BaAl2TiO6 [P4/mmm] by AM05 (remark: doubtful: it includes the strain energy of another functional's geometry) → heat of formation -2.7 eV atom⁻¹
LiLaBi2 [P4/nmm], -0.75% uniaxial strain along [110] by DFT (r2SCAN) → length of lattice vector a 4.489 Å, lattice parameter c 11.37 Å, mass density 8.175 g/cm3, mean nearest-neighbour distance 3.073 Å, minimum distance from Li to its nearest neighbors 2.881 Å, maximum first-shell bond length around lithium 3.714 Å
WMoTe4 [P-6m2] by rev-vdW-DF2 → volume 25 Å3/atom
Sc2GaAl3N6 [P-1] by PET-OMAD-S (machine-learned potential) → heat of formation -1.3 eV atom⁻¹
Ru2Rh [C2/c] by DFT (LDA) → near-Fermi-level density of states (DOS, window half-width ≈ 0.2 eV) 0.835 states/eV per atom
ilmenite-type ZnTiO3 by MACE-MPA-0 (machine-learned potential) → ΔE relative to C2/m -68.57 meV per atom
InSbAl2As4 [Pm] by PET-MAD-S 1.6 (machine-learned potential) → heat of formation -0.3 eV atom⁻¹
Cd3Mg3S5Se [Pmm2] by DFT-PBEsol (remark: without LO-TO splitting) → top zone-centre optical mode 330 cm-1
Mo2Rh [Fm-3m] by MACE-MPA-0 (machine-learned potential) → heat of formation 0.7 eV atom⁻¹
Ta2WCN2 [Pm], under uniaxial strain of +1.2% in the [001] direction by DFT (r2SCAN) → near-Fermi-level density of states (DOS, window half-width ≈ 0.2 eV) 0.132 states/eV per atom, ΔE vs. the undeformed cell 2.132 meV per atom, σ (uniaxial, tension positive) 5.134 GPa
nitratine (NaNO3), shear strain of +2.25% between the [0001] and [11-20] directions by DFT (LDA) (remark: doubtful) → reciprocal of the direction-averaged inverse hole effective mass 6.562 m0
TaSbSe5 [Pm], at 1 GPa by mBJ → calculated VBM–CBM gap 0.0 eV
rock-salt PbSe [Fm-3m] by DFT-PBE → reciprocal of the direction-averaged inverse hole effective mass 0.131 m0; vs lab value: hole mass 0.34 m_e (weighted average)
SnSi11 [C222], (001)-plane biaxial strain: +1.6% by GFN1-xTB (tight binding) → near-Fermi-level density of states (DOS, window half-width ≈ 0.4 eV) 0.515 states/eV per atom, ΔE vs. the undeformed cell 6.730 meV per atom, mean biaxial stress (tension positive) 3.787 GPa
PrRu3B2 [P6/mmm], (0001)-plane biaxial strain: -3% by DFT-PBEsol → magnetic moment per atom 0.0 μB per atom
VW [R-3m] by PET-OMat-S (machine-learned potential) → heat of formation 0.3 eV atom⁻¹